Computed values

barium silver copper selenide BaAgCuSe2 [No. 67] / HSE06 / volume: 24.7 Å³ per atom
Ti2Rh [I4/mmm], Cu substituting for Ti, 1 in 18 / BLYP / density of states within about 0.4 eV of the Fermi level: 0.834 states/eV per atom
manganese gold oxide MnAuO3 [No. 11], neutral Au self-interstitial, 30-atom cell, from the pure elements / r2SCAN+rVV10 (remark: not the ground state) / defect formation energy: 3.71 eV
zirconium copper phosphide Zr2Cu2P3 [No. 2], neutral P-on-Cu antisite (4-fold site), 28-atom cell / PBEsol / density of states within about 0.4 eV of the Fermi level: 0.346 states/eV per atom
Ba3Se2Po [P-3m1], (10-10) surface, 12.3 Å film / r2SCAN+D3(BJ)-ATM / surface energy: 0.91 J/m²
Sr4Ag4TeS3Br4 [No. 107] / HSE06 / theoretical band gap: 1.69 eV
La-Zn-Pb compound La5ZnPb3 [No. 193], neutral vacancy on the Zn sublattice, 36-atom cell / HSE06 / density of states within about 0.4 eV of the Fermi level: 0.809 states/eV per atom
BaIrRhB2 [I-4m2], (100) surface, 7.8 Å film / r2SCAN / surface energy: 1.55 J/m²